Computed values

At the DFT (r2SCAN) level, an O atom (neighbours Zn at 1.95 Å (which has 4 O), Ga at 1.97 Å (4 O), Zn at 2.00 Å (4 O), Ga at 2.01 Å (4 O); 2.06 Å from the defect) at an O vacancy (charge +2; the missing O was bonded to 1 Ga and 2 Zn; nearest metals Ga at 1.8 Å, Zn at 2.1 Å, Zn at 2.2 Å, Ga at 3.2 Å and Zn at 3.5 Å) in gallium zinc oxide (amorphous, 1 Ga per 1 Zn) (remark: such values missed their lab check; a learned potential made the glass) shows a ¹⁷O C_Q of 1.78 MHz and an electric field gradient asymmetry parameter of 0.44. According to optB88-vdW//rev-vdW-DF2, CCHC(C)CHC adsorbed on the Ru (10-11) facet (remark: the same calculation in rev-vdW-DF2 missed its lab check) has an E_f (vs. CH4(g), H2(g)) of 5.51 eV. At the scalar-relativistic Hartree-Fock level, a pair of neutral Zn atoms in vacuum (lowest state found, E(AB) − E(A) − E(B)) (remark: not checked against measurements) shows an energy relative to the separated atoms at R = 0.6 Å of 773.8 eV, an energy relative to the separated atoms at R = 0.7 Å of 456.3 eV, an energy relative to the separated atoms at R = 0.8 Å of 271.7 eV, an energy relative to the separated atoms at R = 0.9 Å of 168.0 eV, an energy relative to the separated atoms at R = 1 Å of 103.5 eV and an energy relative to the separated atoms at R = 1.1 Å of 63.64 eV. At the r²SCAN+rVV10 level, C2H2 adsorbed on Si(100)-(2×1), with one H on each dimer atom (coverage 0.85 per nm², intact) (remark: at best metastable, as a reacted form is lower in r2SCAN+rVV10) shows a surface distortion energy of 0.00 eV, a deformation energy of the adsorbate of 0.00 eV, an interaction energy of the strained adsorbate and surface in the distortion/interaction analysis of -0.13 eV, a nonlocal dispersion contribution to the adsorption energy of -0.10 eV, a ΔZPE_ads of 0.02 eV and a top harmonic vibrational wavenumber of the adsorbate of 3514 cm⁻¹. According to ωB97M-V//r²SCAN+rVV10, the reaction Zn(Me2amd)2* + 2 H* (on O) → Zn vacancy holding 2 H + Zn(Me2amd)2(g) (Me2amd = N,N'-dimethylacetamidinate) at a top Zn atom (originally bonded to 3 O) on bare (10-10) surface of wurtzite ZnO (1.34 nm² slab cell) (remark: not checked against measurements; a state may be metastable; crowded by its periodic images) has an etch product desorption energy of 4.27 eV. At the DFT (r2SCAN) level, substitutional Tl solute on the Si site at a coherent (111) twin boundary in SiC in F-43m (rotational twin, defect charge q = -1) shows a thallium Bader net charge at the nearest site to the fault plane of 0.79 e, a nearest-neighbor distance of Tl on the site nearest the fault plane of 2.166 Å, a Bader charge on Tl in the bulk-like region far from the fault of 0.79 e and a shortest bond length of Tl in the bulk-like region away from the fault of 2.164 Å. According to LC-ωPBE-D3(BJ)/SMD//B3LYP-D4, the Si-Si bond-breaking attack of OH⁻(aq) on the SiH2(SiH3)-SiH3 cluster model of silicon (microsolvated by 3 extra waters, 1 mol/L etchant, associative route) (remark: this method missed its lab check) has a Gibbs free energy of the reactant complex relative to the separated reactants at 25 °C of 32.4 kJ mol⁻¹, a relative Gibbs energy of TS1 (Si-O formation, 25 °C, separated reactants taken as zero) of 55.7 kJ mol⁻¹, a relative free energy ΔG of the adduct IM1 at 25 °C (separated reactants taken as zero) of 45.4 kJ mol⁻¹, a Gibbs free energy of TS2 (Si–Si bond cleavage) relative to the separated reactants at 25 °C of 72.1 kJ mol⁻¹, a Gibbs energy of the 2nd intermediate with respect to the infinitely separated reactants at 25 °C (bond ruptured, new group attached to the centre) of 57.9 kJ mol⁻¹ and a G(product complex) − G(separated reactants) at 25 °C of -48.1 kJ mol⁻¹. According to RPBE//rev-vdW-DF2, the decomposition of *CHC to *CH and *C over IrSi(011) with Si termination (axis convention b < a < c) (remark: the barrier may be too low, as DFT didn't follow the whole path) has an activation energy (Ea) relative to the adsorbed reactant state of 2.45 eV. At the ωB97M-V//ωB97X-D3(BJ) level, the gas-phase ion-pair formation e⁻ + Mo(NtBu)Me → MoMe⁻ + NtBu⁺ (rearranged) + e⁻ (remark: not checked against measurements) shows a 0 K thermochemical limit for the reaction of 9.54 eV. At the RPBE level, the asymmetric 52.2° grain boundary (3 -4 0)/(2 -11 10) (Σ75) in CsCl-type RuAl (remark: not checked against measurements) shows an interfacial energy of the grain boundary of 1.5 J/m². At the PBEsol + a wind-force scattering model level, the hop of a single Nb impurity into an adjacent Rh vacancy in Rh in Fm-3m (2.69 Å hop along (0, 0.5, 0.5) in fractional coordinates) (remark: the same calculation in r2SCAN missed its lab check; its sign is often wrong in transition metals) shows an electromigration wind-force coefficient K, Z*_wind × ρ, with j parallel to the jump vector (negative = force in the direction of electron flow) of 105 micro-ohm cm. According to ωB97X-D3(BJ), gaseous InMe3(NCMe)⁻ (doublet, anion of: (acetonitrile)trimethylindium) has a zero point energy (ZPE) of 4.061 eV. According to ωB97M-V with measured sublimation enthalpies and rev-vdW-DF2's formation energy of the solid, the reaction 4 Ir(acac)3(g) + 5 SiHCl3(g) + 23 H2(g) → Ir4Si5(s) + 12 CH3CHCH2(g) + 12 CH2CO(g) + 15 HCl(g) + 12 H2O(g) (acac: acetylacetonate) (remark: this method missed its lab check) has a reaction enthalpy at 298 K of 15.48 eV. At the HSE06 ΔSCF on r²SCAN+rVV10 geometries level, a surface Ga atom (bonded to 3 As, and to O of the adsorbate; 0.5 Å below the adsorbate-free surface's top heavy atom) beside intact adsorbed acetic acid on clean GaAs(110) (adsorbate coverage of 0.74 per nm²) (remark: its lab check passed, but had no case like this) shows a gallium 2p3/2 core-electron binding energy shift (ΔCEBE) from the same level in the substrate of 0.20 eV. At the ωB97M(2)//PBE0-D3(BJ) level, the gas-phase reaction IrCp(CO)2 → Ir(CO)2 + Cp (remark: not checked against measurements; far from the other functionals; spin-orbit coupling is treated only roughly) shows a molar reaction enthalpy at 298 K of 431.5 kJ mol⁻¹. At the PBEsol ΔSCF on r²SCAN+rVV10 geometries level, a C atom (in a molecule with no bond to the surface; bonded to 2 H, C and Si) of intact adsorbed Si(nPr)(OMe)3 on a-SiO2 (4.1 Si-CH3/nm²) (adsorbate coverage of 0.69 per nm²) (remark: its lab check passed, but had no case like this; one small patch, and a learned potential made the glass) shows a binding energy Eb of the carbon 1s level with respect to the vacuum level of the surface without adsorbates (calibrated to one measured line) of 289.12 eV. At the HSE06 ΔSCF on r²SCAN geometries level, a substitutional In impurity at the Sn site in alpha-SnO in P4/nmm (charge -1, atom: O with 3 Sn at 2.17 to 2.19 Å and 1 In at 2.39 Å, 2.4 Å from the defect) (remark: such values missed their lab check) shows an O 1s core-level shift relative to the perfect crystal of -0.39 eV. According to LAK + Landauer transport, the asymmetric 103° grain boundary (2 -1 2)/(1 3 -4) in MnP-type RhSi (remark: the same calculation in r2SCAN missed its lab check on pure metals' clean boundaries; may not be converged) has an area-specific resistance of 5.72 fΩ m², an electron reflection coefficient R (mean), (2 -1 2) side incidence of 58.5 %, an electron reflection coefficient R (mean), (1 3 -4) side incidence of 68.4 % and a ballistic Landauer conductance per unit area of 0.1110 ×10¹⁵ S/m². At the hybrid DFT (HSE06) level, Ba3Al2Sn2 in Immm (relaxed using the r2SCAN functional, a the shortest axis and c the longest) shows a Sharvin conductance per unit area through the (111) plane of 0.178 ×10¹⁵ S/m². According to r²SCAN with a full core hole, a hydroxyl's O at interstitial H (charge +1) in indium zinc oxide (amorphous, 1 In per 1 Zn) (remark: such values missed their lab check; a learned potential made the glass; some sites aren't minima in HSE06; most sites include a lasting rearrangement of the glass) has an O K-edge XAS centroid (528–548 eV, 1 eV broadening, calibrated to the measured ZnO peak), averaged over the 5 sites bonded to 2 In and 1 Zn of 539.34 eV, an O K-edge XAS centroid (528–548 eV, 1 eV broadening, calibrated to the measured ZnO peak, averaged over the 4 O sites bonded to 3 In) of 539.23 eV, an O K-edge XAS centroid (528–548 eV, 1 eV broadening, calibrated to the measured ZnO peak), averaged over the 3 sites bonded to 1 In and 2 Zn of 539.34 eV, an O K-edge XAS centroid (528–548 eV, 1 eV broadening, calibrated to the measured ZnO peak, averaged over the 3 O sites bonded to 3 Zn) of 539.41 eV, a ΔE_onset at the O K absorption edge (same atom, with defect minus without), mean over 15 sites of 1.76 eV and a ΔE_onset (O K-edge XAS, same atom with defect minus without, min over 15 sites) of 0.91 eV. According to B3LYP-D4/C-PCM, the fourth transition state in the aqueous cleavage of the Si-O bond of Si(OSi(OH)3)2F-OSi(OH)3 (a cluster model of SiO2) by water (helped by H3PO4) (3 further explicit waters, etchant at 1 mol/L, associative path; at this point: Si-O breaks) has an interatomic distance r(Si-O) for the bond to the departing group of 2.243 Å and an imaginary-mode frequency νi (magnitude) of 103 cm⁻¹. According to transition-state theory on r²SCAN+rVV10, the reaction O-H* + HfCp2Cl2 → O-Hf(C5H5)2Cl* + HCl (HfCp2Cl2 = dichlorobis(cyclopentadienyl)hafnium) on amorphous HfO2 surface with an OH density of 6.7 nm⁻² (1.19 nm² surface unit cell, gas-phase pressure of 10 Pa) (remark: this method missed its lab check on sticking probabilities; one patch of a glass that a learned potential made) has a log10(net TOF / s⁻¹) at 150 °C, without competing reactions of 3.8, a log10(net TOF / s⁻¹) at 250 °C, without competing reactions of 3.9, a log10(net TOF / s⁻¹) at 350 °C, without competing reactions of 3.6 and a log10(net TOF / s⁻¹) at 450 °C, without competing reactions of 3.2. At the LAK on r²SCAN geometries level, an In atom (neighbours O at 2.06, 2.15, 2.20, 2.22 and 2.52 Å; nearest metal Ga at 3.04 Å; 1.91 Å from the defect) with the most spin in its sphere at an O vacancy (charge +1; the missing O was bonded to 3 In and 1 Ga; nearest metals In at 1.9 Å, Ga at 2.2 Å, In at 2.7 Å, In at 3.4 Å and In at 3.6 Å) in amorphous In-Ga-Zn oxide (In:Ga:Zn = 2:1:1) (remark: a learned potential made the glass; this form is never the stable one in HSE06) shows a s contribution to the local spin moment in the PAW sphere of 0.068 electrons, a p-electron spin moment of the atom within its PAW sphere of 0.061 electrons and a d-orbital spin population in the atom's PAW sphere of 0.013 electrons. At the HISS level, H-decorated O vacancy near the interface of amorphous SiO2 on amorphous InGaZnO4 (interface model 2) (depth in a-SiO2 = 0.4 Å, relative to interface 1) (remark: one site in one model; one charge is only metastable; includes a wider rearrangement of the stack; the same calculation in HSE06 missed its lab check) shows a (+1/0) charge transition level above the VBM of amorphous InGaZnO4 of 5.10 eV and a (+1/-1) charge transition level above the VBM of amorphous InGaZnO4 of 4.18 eV. At the DFT (r2SCAN) level, fluorine incorporated in place of oxygen in a low-density amorphous InGaZnO4 network (mass density 4.75 g/cm³) (EF at CBM, vs. ½F2 and ½O2, original O-site coordination: 1 Ga (1.82 Å) + 2 In (2.07, 2.17 Å)) (remark: a learned potential made the glass; not checked against measurements; one site in one model; in a larger cell the conduction band may take its electrons) shows an energy required to form the defect in charge state -1 of -0.31 eV. According to CCSD(T)//PBE0-D3(BJ), the gas-phase reaction Ni(CO)3(OH2) → Ni(CO)2(OH2) + CO has an enthalpy of bond dissociation at 298 K of 112.2 kJ mol⁻¹. At the LAK with a full core hole on r²SCAN geometries level, an O atom (of a hydroxyl; neighbours Zn at 1.98 Å (which has 4 O), In at 2.17 Å (5 O), Zn at 2.33 Å (5 O); H at 0.996 Å; 1.0 Å from the defect) at interstitial H (charge +1; as a hydroxyl; nearest metals Zn at 2.5 Å, In at 2.6 Å, Zn at 2.6 Å, Zn at 2.6 Å and Zn at 2.6 Å) in indium zinc oxide (amorphous, 1 In per 3 Zn) (broadening of 1 eV, energy axis shifted so the ZnO peak matches experiment) (remark: not checked against measurements; a learned potential made the glass) shows an oxygen K-edge photoabsorption cross section at peak 1 of 2 of 1.14 Mb and a σ_peak (O K-edge, 2nd of 2 peaks) of 1.68 Mb. According to DFT (PBEsol), the tetragonal polymorph of HfO2 (P42/nmc) with cerium replacing 6.25% of the host cations (polar-phase (001) in-plane lattice, ε∥ = -3%, this phase in its lowest-energy epitaxial orientation, single quasirandom Hf30Ce2O64 supercell) (remark: not checked against measurements) has a calculated VBM–CBM gap (counting any defect levels) of 2.41 eV. At the r²SCAN ΔSCF on HSE06 geometries level, a Zr atom (bonded to 6 O at 1.99 to 2.58 Å; 5.7 Å into the amorphous Hf0.5Zr0.5O2 from the interface) in a stack of a-Hf0.5Zr0.5O2-coated a-SiO2 (remark: atoms' shifts narrowly missed their lab check; one small model of the interface) shows a Zr 3d CLS vs. mean BE inside a-Hf0.5Zr0.5O2 of -0.05 eV. According to detailed balance with unit sticking on r²SCAN+rVV10//rev-vdW-DF2, AlHI2 adsorbed on Al-terminated θ-CuAl2(001) (remark: the same calculation in rev-vdW-DF2 missed its lab check on binding energies) has a log10 k_des(200 °C) in s⁻¹ of -4.9, a log10 k_des(300 °C) in s⁻¹ of -1.1 and a log10 k_des(400 °C) in s⁻¹ of 1.6. At the r²SCAN+rVV10//rev-vdW-DF2 level, Ti(CH2)(CH3) adsorbed on Si-terminated C54-TiSi2(111) (remark: the same calculation in rev-vdW-DF2 missed its lab check) shows a formation energy, ΔE_form, using solid Ti, CH4 gas and H2 gas as references of 0.77 eV. At the r²SCAN + harmonic transition-state theory level, regular network O atom close to the interface of amorphous HfO2 on amorphous InGaZnO4 (4.0 Å into the amorphous InGaZnO4 from interface 1, total charge +1, reaction: O-H → H on another O, sought towards the channel's middle) (remark: one path at one site in one model; may include a change elsewhere in the stack; only H's modes are counted, with one too many at the saddle; no tunnelling; not checked against measurements) shows a kinetic isotope effect on the reverse rate constant, kH/kD, at 125 °C of 2.1 and a kinetic isotope effect on the reverse rate constant, kH/kD, at 400 °C of 1.5.